r2SCAN meta-GGA run on La2Au3Ge [Pmm2] finished: mean Bader charge (La) = 1.66 e, mean Bader charge (Au) = -0.94 e, mean Bader charge (Ge) = -0.49 e
r2SCAN meta-GGA run on ScHf3As4 [I4/mmm] finished: band centre from the Fermi level (filled shells, As 4p) = -4.21 eV
r2SCAN meta-GGA run on BaCoSi2 [R-3m] finished: states at the Fermi level per eV per atom of its element (Ba 5d) = 0.59, states at the Fermi level per eV per atom of its element (Co 3d) = 0.40, states at the Fermi level per eV per atom of its element (Si 3p) = 0.23
r2SCAN meta-GGA run on Co2MnSi [P4/mmm] finished: mean interband ε2 from 800 to 2500 nm = 22
r2SCAN meta-GGA run on MgNiRh2B [P4/mmm] finished: volume = 12.7 Å³ per atom
HSE06 hybrid DFT run on Cs3Nb2Cl9 [P63/mmc] finished: calculated band gap = 1.29 eV
r2SCAN meta-GGA run on nantokite (copper monochloride) finished: electron density of states mass = 0.28 m_e, effective density of conduction states at 300 K = 3.8e+18 per cm³, hole mass = 1.7 m_e, hole density of states mass = 4.6 m_e, effective density of valence states at 300 K = 2.5e+20 per cm³, distance to the next valence band = 0.00 eV [lab value: hole mass 1.8 m_e (from exciton reduced and total masses, exciton spectroscopy)]
r2SCAN shifted to the HSE06 gap run on RbLiMgO2 [C2/m] finished: onset of direct absorption at 1 per μm = 5.04 eV, calculated onset above band gap = 0.08 eV, onset of direct absorption at 10 per μm = 5.83 eV, direct absorption at 589 nm = 0.00 per μm, efficiency of an ideal solar cell 0.5 μm thick by direct absorption = 0.0 %
r2SCAN meta-GGA run on Ba2HfTcO6 [Fm-3m] finished: mean electron mass = 0.66 electron masses
r2SCAN meta-GGA run on AlTi4Se4S4 [F-43m] finished: energy of formation = -1.41 eV per atom
r2SCAN meta-GGA run on Pu2N2Te [I4/mmm] finished: colour CIELAB (L*) = 62, colour CIELAB (a*) = 0.00, colour CIELAB (b*) = -3, colour CIELAB (C*) = 3
r2SCAN+rVV10 run on Fr2YCuCl6 [Fm-3m] finished: nearest neighbours (Cu–Cl) = 2.55 Å, nearest neighbours (Y–Cl) = 2.64 Å, nearest neighbours (Fr–Cl) = 3.67 Å
r2SCAN+rVV10 run on Zn2InSb2 [I4/mmm] finished: plasma frequency = 5.39 eV, rms Fermi velocity = 9.40 ×10⁵ m/s, resistivity times mean free path = 16.4 ×10⁻¹⁶ Ω m², lowest plasma frequency = 3.87 eV, highest plasma frequency = 6.01 eV, resistivity times mean free path along best axis = 13.4 ×10⁻¹⁶ Ω m²
r2SCAN meta-GGA run on RbLi7Si2O8 [C2/m] finished: energy above hull = 0.0 meV/atom, cohesive energy = 4.95 eV/atom, density = 2.77 g/cm³
r2SCAN+U run on Bi3Cu2Sb3O14 [C2/m] finished: energy of formation = -1.42 eV per atom
r2SCAN meta-GGA run on Nb2Zn [P42/mnm] finished: plasma frequency = 2.48 eV, rms Fermi velocity = 2.20 ×10⁵ m/s, resistivity times mean free path = 19.9 ×10⁻¹⁶ Ω m², lowest plasma frequency = 2.22 eV, highest plasma frequency = 2.94 eV, resistivity times mean free path along best axis = 17.0 ×10⁻¹⁶ Ω m²
r2SCAN shifted to the HSE06 gap+SOC run on orthorhombic strontium monouranate finished: refractive index at long wavelengths = 2.00, electronic permittivity = 4.01, refractive index at 589 nm = 2.05, birefringence at long wavelengths = 0.048, birefringence at 589 nm = 0.036, Abbe number = 28
r2SCAN meta-GGA run on LaRhTiO6 [C2] finished: mean Bader charge (La) = 2.29 e, mean Bader charge (Rh) = 1.83 e, mean Bader charge (Ti) = 2.31 e, mean Bader charge (O) = -1.07 e
r2SCAN+rVV10 run on C13H19Cl2NO [P-1] finished: field gradient Vzz (O) = -17.3 ×10²¹ V/m², field gradient's asymmetry (O) = 0.28, quadrupole coupling size (O) = 10.7 MHz, highest NQR line (O) = 3.15 MHz, field gradient Vzz (N) = 2.80 ×10²¹ V/m², field gradient's asymmetry (N) = 0.81
r2SCAN+rVV10 run on C12H18BrN4O3Re [P-1] finished: mean Bader basin volume (N) = 10.8 Å³, mean Bader basin volume (H) = 5.9 Å³, mean Bader basin volume (Re) = 13.7 Å³, mean Bader basin volume (C) = 9.3 Å³, mean Bader basin volume (O) = 19.2 Å³, mean Bader basin volume (Br) = 42.1 Å³
r2SCAN meta-GGA run on Ru3PdGa4 [Pmmm] finished: plasma frequency = 5.05 eV, rms Fermi velocity = 6.60 ×10⁵ m/s, resistivity times mean free path = 13.5 ×10⁻¹⁶ Ω m², lowest plasma frequency = 4.47 eV, highest plasma frequency = 5.51 eV, resistivity times mean free path along best axis = 11.7 ×10⁻¹⁶ Ω m²
r2SCAN meta-GGA run on Ba2AgGa4Si3 [P-4m2] finished: states at the Fermi level per eV per atom of its element (Ba 5d) = 0.42, states at the Fermi level per eV per atom of its element (Ag 4d) = 0.069, states at the Fermi level per eV per atom of its element (Ga 4s) = 0.11, states at the Fermi level per eV per atom of its element (Ga 4p) = 0.33, states at the Fermi level per eV per atom of its element (Si 3p) = 0.22
r2SCAN meta-GGA run on Co3CdN [Pm-3m] finished: wavelength (dip in reflectance) = 470 nm, reflectance (dip in reflectance) = 33 %
r2SCAN meta-GGA run on NaIn3S5 [Pbam] finished: mean electron mass = 0.23 electron masses
r2SCAN meta-GGA run on TbNiGa [Pnma] (remark: 4f levels left out) finished: calculated band gap = 0.00 eV
r2SCAN+rVV10 run on K2P3 [Fmmm] finished: elastic constant (C11) = 34.3 GPa, elastic constant (C12) = 17.9 GPa, elastic constant (C13) = 10.3 GPa, elastic constant (C22) = 43.3 GPa, elastic constant (C23) = 11.7 GPa, elastic constant (C33) = 35.2 GPa
r2SCAN+rVV10 run on La6SbSe5 [C2/m] finished: interband ε2 (3 eV) = 3.2, interband ε2 (5 eV) = 6.7
r2SCAN meta-GGA run on ordered Ba0.25Sr0.75Mg [P4/mmm] finished: interband ε2 (0.5 eV) = 70, interband ε2 (0.75 eV) = 28, interband ε2 (1 eV) = 13, interband ε2 (1.25 eV) = 8.9, interband ε2 (1.5 eV) = 9.2, interband ε2 (2 eV) = 13
r2SCAN meta-GGA run on K2BaCd2H8 [R-3m] finished: nearest neighbours (Cd–H) = 1.82 Å, nearest neighbours (K–H) = 2.72 Å, nearest neighbours (Ba–H) = 2.73 Å
r2SCAN meta-GGA run on FrSb(PO4)2 [P-3] finished: field gradient Vzz (P) = -5.54 ×10²¹ V/m², field gradient's asymmetry (P) = 0.00
r2SCAN+rVV10 run on Y8Ge3Se3S [R-3m] finished: states at the Fermi level = 0.33 per eV per atom
HSE06 hybrid DFT run on CoF2 (cobalt difluoride) [Pnma] finished: calculated band gap = 5.12 eV